Computed values

[scalar-relativistic r²SCAN] an isolated pair of neutral C and Ga atoms, lowest electronic state found, spin-unrestricted: net number of unpaired spins (0.9 Å apart) = 1, net number of unpaired spins (1 Å apart) = 1, net number of unpaired spins (1.1 Å apart) = 1, net number of unpaired spins (1.2 Å apart) = 1, net number of unpaired spins (1.3 Å apart) = 1, net number of unpaired spins (1.4 Å apart) = 1
[LAK on r²SCAN geometries] amorphous InGaZnO4 of low density (4.75 g/cm³), O atom (bonded to 3 In and 1 Zn; 3.75 Å from the defect) at an O vacancy holding one H (charge +1; as H on metal; the missing O was bonded to 1 In, 1 Ga and 2 Zn; nearest metals Zn at 1.7 Å, Zn at 1.9 Å, Ga at 2.2 Å, In at 2.5 Å and Zn at 3.1 Å) (remark: such values missed their lab check; a learned potential made the glass; the sign means little, as η is near 1): quadrupole coupling C_Q of ¹⁷O = -2.64 MHz
[r²SCAN+rVV10] sp²-bonded a-BN, reaction B-N + NH3 → B-NH2 + H-N of one molecule with one B-N bond, molecule still intact beside one typical 1.5 Å bond, original first shell of the target B: 3 N, of the leaving N: 3 B at 114° and 115° to the bond (remark: the glass is a bond-switching model; other bonds change too): Bader charge of the attacked B = 2.26 e, Bader charge of the leaving N = -2.27 e, Bader charge of the molecule's N = -1.33 e, Bader charge of the transferred H = 0.48 e
[harmonic transition-state theory on RPBE//rev-vdW-DF2] CHCO* dissociation to CHC* + O* at the (110) surface of molybdenum: log10 of the forward rate constant in s⁻¹ (200 °C) = 3.9, log10 of the forward rate constant in s⁻¹ (300 °C) = 5.5, log10 of the forward rate constant in s⁻¹ (400 °C) = 6.6, log10 of the backward rate constant in s⁻¹ (300 °C, per site at unit coverages) = -9.9
[ωB97M(2)//PBE0-D3(BJ)] gas-phase reaction SnMeCl3 → SnMeCl2 + Cl: bond dissociation enthalpy at 298 K = 373.0 kJ/mol
[RPBE] a 6-atom Fe cluster on Ru(0001), lowest form found, unreacted with the surface (remark: the same calculation in r2SCAN+rVV10 missed its lab check; a larger cell may hold a lower, longer shape; its magnetic state differs between methods): energy to split into adsorbed clusters of 4 and 2 atoms = 0.64 eV
[HSE06 on r²SCAN geometries] a-InGaZnO (In:Ga:Zn = 2:2:1), In atom (bonded to 6 O; 3.55 Å from the defect) at interstitial H (charge -1; as a hydroxyl; nearest metals In at 2.6 Å, In at 2.6 Å, In at 2.7 Å, Ga at 2.8 Å and In at 2.8 Å) (remark: such values missed their lab check, which had only other elements; a learned potential made the glass; it may ionize in a larger cell; metals trap two of the electrons, and in HSE06 such forms are almost never as stable as charge +1; the sign means little, as η is near 1): quadrupole coupling C_Q of ¹¹⁵In = -166 MHz
[LDA on r²SCAN+rVV10 geometries] vacuum-separated Hf₀.₅Zr₀.₅O₂ (101) slab containing 8 cation planes and constructed from the non-centrosymmetric orthorhombic structure (space group Pca2_1), polar axis along c, alternating Hf and Zr planes, 1 H₂O adsorbed per 37 Å² surface cell on each side (remark: not checked against measurements; it may have no barrier to the lower form; sensitive to the arrangement of H; only metastable): vacuum level at the polarization's positive face minus that at its negative face = -1.69 eV
[HSE06 + Boltzmann transport with a constant mean free path] LiNi₂P₂ [I4/mmm, no. 139], at the r2SCAN equilibrium geometry (remark: the same calculation in r2SCAN missed its lab check): apparent carrier density from the size of the mean Hall coefficient at 295 K = 5.87 ×10²² cm⁻³, Hall mobility at 295 K per nm of mean free path = 0.941 cm²/(V s)
[one-shot HSE06 on r²SCAN+rVV10 orbitals and geometries] vacuum-separated HfO₂ (100) slab containing 6 cation planes and constructed from the non-centrosymmetric orthorhombic structure (space group Pca2_1), polar c axis, 2 O adsorbed as peroxide per 25 Å² cell on each surface (remark: not checked against measurements; the k-mesh can miss a band edge): ionisation energy (mean of both faces) = 8.87 eV, electron affinity (mean of both faces) = 3.66 eV, computed band gap (counting any surface states) = 5.21 eV
[HSE06 hybrid DFT] diamond-cubic Ge, Li hopping between interstitial positions, path: the lowest for long-range travel, charge +1 (remark: the same calculation in r2SCAN missed its lab check): migration volume (positive if pressure raises the barrier) = 3.0 Å³, slope of the migration barrier with tensile biaxial strain in the (001) plane = -17 meV/%, slope of the migration barrier with tensile strain under uniaxial stress along [110] (minimum over orientations) = -17 meV/%, slope of the migration barrier with tensile strain under uniaxial stress along [110] (maximum over orientations) = 0 meV/%
[r²SCAN-D4/SMD//B3LYP-D4] wet-etch step in which aqueous NH₂OH, reacting through its O, breaks the Si-O bond of Si(OSiH₃)₃-OH (cluster model for SiO₂), 3 extra explicit H2O, [etchant] = 1 M, associative pathway (remark: this method missed its lab check): Gibbs energy of the reactant complex relative to the separated reactants (25 °C) = 15.7 kJ/mol, Gibbs energy of the first transition state relative to the separated reactants (Si-O forms, 25 °C) = 42.8 kJ/mol, Gibbs energy of the first intermediate relative to the separated reactants (adduct, 25 °C) = 27.1 kJ/mol, Gibbs energy of the second intermediate relative to the separated reactants (adduct, 25 °C) = 66.1 kJ/mol, Gibbs energy of the third transition state relative to the separated reactants (Si-O breaks, 25 °C) = 74.8 kJ/mol, Gibbs energy of the product complex relative to the separated reactants (25 °C) = 36.6 kJ/mol
[ωB97X-D3(BJ)] the gas-phase ligand exchange AlCl3 + SiH2I2 → AlCl2I + SiH2ClI: activation entropy at 298 K and 1 bar (from separated reactants, singlet path) = -170.4 J/(mol K), zero-point contribution to the activation enthalpy (from separated reactants, singlet path) = 3.1 kJ/mol
[binary-encounter-Bethe (BEB) theory on Hartree-Fock orbitals with an ωB97M-V threshold] gaseous CH2, name: methylene (remark: not checked against measurements): electron energy at the peak of the ionization cross section = 72 eV
[r2SCAN meta-GGA] Mg-doped Σ5 (210)[001] symmetric tilt grain boundary in fcc Cu, substitutional at Cu site, 3.5 solute atoms/nm²: shortest Mg-Cu distance = 2.68 Å, Bader charge of the Mg solute = 1.58 e, expansion normal to the boundary, relative to the clean one = 0.23 Å
[ωB97M-V//ωB97X-D3(BJ)] gas-phase dissociation GaH(NMe3) → Ga(NMe3) + H (remark: not checked against measurements): bond dissociation energy at 0 K = 2.93 eV